Simulation summary

| Compound | Space group | Method | Result |
|---|---|---|---|
| CsTlMn2Cl6 | C2/c, #15 | r2SCAN+U+rVV10 | mean local plus induced spin moment per Mn atom 5 μ_B |
| Sr3Mn2MoO9 | P-3m1 | r2SCAN+U | total solar absorptance of an opaque surface 77 %; daylight transmission at 10 nm thickness 71 %; spectral extent of optical hyperbolicity 0.00 eV; average interband dielectric loss factor ε″ over the 800–2500 nm band 6.4 |
| KRhHfS3 | P2_1/m, #11 | r²SCAN | spectral position of the reflectivity minimum 680 nm; dip reflectivity R_dip 18 % |
| K3MnH5 | I4/mcm, #140 | r²SCAN | density of states effective mass for electrons 3.6 m_e; effective density of states in the conduction band at room temperature 1.7e+20 cm⁻³; gap to the next-higher conduction band in the same spin channel 0.01 eV; effective mass of holes 16 m_e; density of states effective mass of holes 26 m_e; valence-band effective DOS at room temperature 3.4e+21 cm⁻³ |
| PbUZrO6 | P-31c, #163 | r²SCAN | computed E_g^dir (with SOC) 1.63 eV |
| Sc2RhGa8 | P4/mmm, #123 | r²SCAN | ε_2 at 3 eV excluding the intraband (Drude) term 17; ε_2 at 5 eV excluding the intraband (Drude) term 8.3 |
| TiPd6Ag | P4/mmm, #123 | r²SCAN | spectral extent of optical hyperbolicity 0.00 eV; average interband dielectric loss factor ε″ over the 800–2500 nm band 29 |
| CaYMg2Au4 | R-3m, #166 | r²SCAN | NN Mg–Au separation 2.95 Å; NN Y–Au separation 2.95 Å; NN Ca–Au separation 3.00 Å |